Calculated properties

When BaAl2O4 (C2, no. 5) (ε_[001] = -1.2%, uniaxial) is calculated with DFT (PBEsol) (remark: without LO-TO splitting), the top optical phonon is 941 cm-1.
When In5P2As3 (Cm) (at 6 GPa) is calculated with GFN1-xTB (tight binding) (remark: without LO-TO splitting), the top optical phonon is 387 cm-1.
We ran DFT (PBEsol) on Sr2Bi2O7 (Imma, no. 74) (+1% biaxial strain parallel to (010), zero out-of-plane strain) (remark: without LO-TO splitting) and found that its top optical phonon is 636 cm-1.
We ran PET-OMAD-S (machine-learned potential) on In3AlP3Bi (R3m, no. 160) (remark: without LO-TO splitting) and found that its top optical phonon is 369 cm-1.
We ran rVV10 on N3Cl (Cmc2_1, no. 36) (P = 4 GPa) (remark: without LO-TO splitting) and found that its top optical phonon is 2090 cm-1.
We ran DFT-LDA on ReAlSn (I4mm, no. 107) (remark: without LO-TO splitting) and found that its top optical phonon is 364 cm-1.
When Ga3AlPAs3 (Amm2, no. 38) ((001) in-plane biaxial strain of +1.5%) is calculated with GFN1-xTB (tight binding) (remark: without LO-TO splitting), the top optical phonon is 316 cm-1.
We ran r2SCAN meta-GGA on CsAuMnTe2 (Cmme, no. 67) (remark: not the ground state; without LO-TO splitting) and found that its top optical phonon is 203 cm-1.